DFT results

Compound  Symmetry  System  Theory  Remark  Result
beta-Ga2O3  C2/m  Ga-site Au (Au_{Ga}), on Ga bonded to 6 O at 2.00 Å on average, magnetization 1 μB per cell at charge -1 and 0 μB per cell at charge -2  DFT (r2SCAN)  it has rearranged away from the named sites; one vibration describes it poorly; the host also self-traps holes; such values missed their lab check  PL band width W(0 K) for hole capture by the -2 state 0.39 eV
wurtzite AlN  P63mc  interstitial O, net spin 1 μB at charge -1 and 0 μB at charge -2, in a metastable form at charge -1  hybrid DFT (HSE06)  one charge is never the lowest (negative U); such values missed their lab check  emission linewidth at 0 K for electron capture by the -1 charge state 0.73 eV; PL band width W(0 K) for hole capture by the -2 state 0.44 eV
4H-SiC  -  C-site Cl adjacent to Si-site vanadium, on the quasi-cubic site of C and the quasi-cubic site of Si, net spin 3 μB at charge +1 and 2 μB at charge 0  DD-r2SCAN  the spin is unsure; such values missed their lab check  PL band width W(0 K) for hole capture by the 0 state 0.48 eV
baddeleyite-type HfO2  -  Hf-site Sn adjacent to H in an interstitial position (Sn_{Hf}–H_{i}), overall spin moment 1 μB when the defect charge is 0, 0 μB when it is -1, metastable arrangement when it is -1  DD-r2SCAN  one charge is never the lowest (negative U); such values missed their lab check  emission linewidth at 0 K for electron capture by the 0 charge state 0.57 eV
diamond cubic Si  Fd-3m  Au on Si's site next to interstitial Li, net spin 3 μB at charge +1 and 2 μB at charge 0  DD-r2SCAN  the spin is unsure; such values missed their lab check  emission linewidth at 0 K for electron capture by the +1 charge state 0.11 eV; PL band width W(0 K) for hole capture by the 0 state 0.11 eV